{"formula": "zinc diarsenide", "sg": "P2_1/c", "case": "Zn-site Ga (site 1 of 2), 1 out of 16", "xc": "r2SCAN meta-GGA", "remark": "doubtful", "substitution energy [eV]": 0.5}
{"formula": "Ni3In2Se2", "sg": "R-3m", "case": "Fe substituting for Ni, 1 in 12", "xc": "MACE-MPA-0 (machine-learned potential)", "substitution energy [eV]": 0.5}
{"formula": "InGa2TeSe2", "sg": "P3m1", "case": "Te-site S (site 2 of 2), 1 out of 8", "xc": "DFT-LDA", "remark": "doubtful: it includes the strain energy of another functional's geometry", "substitution energy [eV]": -0.8}
{"formula": "Sc2GeTe4", "sg": "C2/m", "case": "Ge-site Pb, 1 out of 5", "xc": "DFT (PBEsol)", "remark": "doubtful: it relaxed to a cell whose proportions differ from the given one's by over 8%", "substitution energy [eV]": -0.3}
{"formula": "AgHg2BS4", "sg": "Pmn2_1", "case": "Hg-site Au, 1 out of 8", "xc": "HSE06 hybrid DFT", "remark": "doubtful: it includes the strain energy of another functional's geometry", "substitution energy [eV]": 1.4}
{"formula": "Bi2Te3-type diindium tritelluride", "case": "In-site Nb, 1 out of 14", "xc": "HSE06 hybrid DFT", "remark": "doubtful: it includes the strain energy of another functional's geometry", "substitution energy [eV]": -0.3}
{"formula": "La6GeTe3S2", "sg": "C2/m", "case": "Te-site Se (site 2 of 2), 1 out of 9", "xc": "HSE06 hybrid DFT", "substitution energy [eV]": -0.6}
{"formula": "Sr2Rh2Ga3", "sg": "C2/m", "case": "Rh-site Ru, 1 out of 8", "xc": "DFT (PBEsol)", "substitution energy [eV]": 1.1}
{"formula": "chalcopyrite CuBS2", "case": "B-site Ni, 1 out of 10", "xc": "HSE06 hybrid DFT", "remark": "doubtful: it includes the strain energy of another functional's geometry", "substitution energy [eV]": 0.6}
{"formula": "Bi2GeO5", "sg": "Cm", "case": "O-site N (site 3 of 4), 1 out of 20", "xc": "DFT (PBEsol)", "substitution energy [eV]": 4.7}
{"formula": "Y2CuO4", "sg": "Cmce", "case": "Zr substituting for Y, 1 in 8", "xc": "rev-vdW-DF2", "remark": "doubtful: it includes the strain energy of another functional's geometry", "substitution energy [eV]": -1.0}
{"formula": "VFeIrPt", "sg": "Pmmm", "case": "Fe-site Os, 1 out of 8", "xc": "r2SCAN meta-GGA", "remark": "doubtful", "substitution energy [eV]": 0.6}
{"formula": "calcia", "case": "O-site H, 1 out of 27", "xc": "r2SCAN meta-GGA", "substitution energy [eV]": 6.7}
{"formula": "TiRu2NiAl2", "sg": "P4mm", "case": "Ti-site Mo, 1 out of 4", "xc": "r2SCAN meta-GGA", "substitution energy [eV]": 2.0}
{"formula": "zinc silicate-II", "case": "O-site C, 1 out of 16", "xc": "HSE06 hybrid DFT", "substitution energy [eV]": 7.8}
{"formula": "TiMo2", "sg": "I4/mmm", "case": "Ti-site Hf, 1 out of 9", "xc": "DFT (PBEsol)", "substitution energy [eV]": 0.3}